Calculated properties

TiSi3O8 (Pmmm, #47)
functional: r2SCAN meta-GGA
a: 2.729 Å
unit cell dimension b: 6.098 Å
length of lattice vector c: 6.125 Å

MnPt3Sb8 (R-3)
functional: N12
remark: not the ground state
electronic DOS in a window of about ±0.4 eV centered on the Fermi energy: 0.449 states/eV per atom
spin polarization near the Fermi level: -35.84 %
largest on-site spin moment: 2.424 μ_B

Ba2SrMgO (P4/mmm), Y substituting for Ba, 1 in 12
functional: MS-PBEl
remark: doubtful: it includes the strain energy of another functional's geometry
energy of substitution: -0.27 eV

La2AgCu (P4/mmm, #123), (110) slab, d_slab = 5.2 Å
functional: r2SCAN meta-GGA
surface energy per unit area: 0.84 J m-2

Pb5SnSeS5 (Pm, #6)
functional: r2SCAN meta-GGA
ΔE_mix vs. P2/m Pb5SnS6 and P2/m Pb5SnSe6: 0.380 meV atom⁻¹

In5Ga3As4Sb4 (P1), neutral As vacancy (site 3 of 4), 32-atom cell, from the pure elements
functional: MACE-MPA-0 (machine-learned potential)
formation energy E_f: 1.53 eV

L12 titanium trialuminide (Pm-3m, #221), (111) slab, d_slab = 4.6 Å
functional: rev-vdW-DF2
electron work function: 4.43 eV

Sr9YAg4Zn2 (P1, #1), closely spaced dopants
functional: r2SCAN meta-GGA
shortest Y–Y distance: 3.534 Å

CsCrP2S7 (C2, #5), N incorporated on the S sublattice (site 4 of 4), 1 in every 28 substituted
functional: r2SCAN meta-GGA
total spin moment per cell: 11 μ_B

Ir8Cu (I4/mmm, #139), (100) slab, d_slab = 4.0 Å
functional: HSE06 hybrid DFT
calculated bandgap: 0.00 eV

ZrAsS (Immm, #71), (100) slab, d_slab = 3.6 Å
functional: r2SCAN+SOC
remark: doubtful: it includes the strain energy of another functional's geometry
surface energy per unit area: 0.95 J m-2

monoclinic Cu2SiS3, B incorporated on the Si sublattice, 1 in every 6 substituted
functional: r2SCAN meta-GGA
a: 6.271 Å
unit cell dimension b: 11.04 Å
length of lattice vector c: 6.227 Å
average bond length at the dopant site (4 nearest neighbors): 1.972 Å
volume change per atom: -2.126 %

Mg3CdZn3O7 (R3m), neutral Zn vacancy (site 3 of 3), 42-atom cell
functional: DFT-LDA
remark: doubtful: the moment doesn't fit the electron count, so bands are partly filled on this k-mesh
total spin moment per cell: 1.752 μ_B
largest on-site spin moment: 0.388 μ_B

Cu7Al (R-3m, #166), (11-20) slab, d_slab = 5.2 Å
functional: EAM (force field)
surface energy per unit area: 1.64 J m-2

Rb2Co2NiS4 (Fmmm), (110) surface, 7.3 Å film
functional: HSE06 hybrid DFT
largest on-site spin moment: 1.936 μ_B

β1-potassium hexafluorouranate(IV)
functional: HSE06 hybrid DFT
remark: doubtful
calculated widest band gap in the vicinity of the Fermi level: 3.490 eV

La2NiS (Cmcm, #63)
functional: DFT (PBEsol)
compression modulus: 64 GPa

CeAgSi2 (Cmcm, #63), (001) slab, d_slab = 8.3 Å
functional: HSE03
electronic DOS in a window of about ±0.2 eV centered on the Fermi energy: 0.367 states/eV per atom
spin polarization near the Fermi level: -1.47 %
largest on-site spin moment: 0.984 μ_B

Mn3Al2B2 (Cmmm, #65), (100) slab, d_slab = 4.3 Å
functional: DFT (PBEsol)
spin polarization near the Fermi level: -22.94 %

LaCoGe3 (I4mm), (100) surface, 4.3 Å film
functional: DFT (PBEsol)
surface energy per unit area: 1.24 J m-2

Mn2Bi3 (R-3c, #167), (0001) slab, d_slab = 8.7 Å
functional: HSE12
calculated bandgap: 0.00 eV

BaO2F (R3m, #160), neutral F interstitial, supercell of 32 atoms
functional: r2SCAN meta-GGA
max. displacement of host atoms: 2.262 Å

Hf6FeGe2 (P31m, #157), neutral Fe on the Ge site, supercell size: 27 atoms, reference: pure elements
functional: DFT (PBEsol)
formation energy E_f: 2.16 eV

ZrPd7As2 (I4/mmm, #139), (100) slab, d_slab = 8.1 Å
functional: HSE06 hybrid DFT
electron work function: 4.47 eV